formula; theory; remark; harmonic Gibbs free energy of adsorption at 10 Pa and 200 °C [eV]; harmonic Gibbs free energy of adsorption at 10 Pa and 300 °C [eV]; harmonic Gibbs free energy of adsorption at 10 Pa and 400 °C [eV]
MoOF4 on the (321) surface of molybdenum; r2SCAN+rVV10//rev-vdW-DF2; "the same calculation in rev-vdW-DF2 missed its lab check on binding energies; some starts fell apart, so it may be short-lived"; -3.74; -3.46; -3.19
Mo(N(CH3)2)4 adsorbed on Mo/Si-terminated tetragonal MoSi2(110); optB88-vdW//rev-vdW-DF2; the same calculation in rev-vdW-DF2 missed its lab check on binding energies; -2.12; -1.71; -1.31
HCOOH on the (111) surface of rhodium; r2SCAN+rVV10//rev-vdW-DF2; "the same calculation in rev-vdW-DF2 missed its lab check on binding energies; some starts fell apart, so it may be short-lived; the slab's lower magnetic state isn't used"; 0.26; 0.51; 0.75
H2 on the (0001) surface of ruthenium; rev-vdW-DF2; this method missed its lab check on binding energies; 0.40; 0.59; 0.78
CH4 on a C54 TiSi2(131) surface terminated by both Si and Ti atoms (indexed with a < b < c); rev-vdW-DF2; this method missed its lab check on binding energies; 0.53; 0.72; 0.91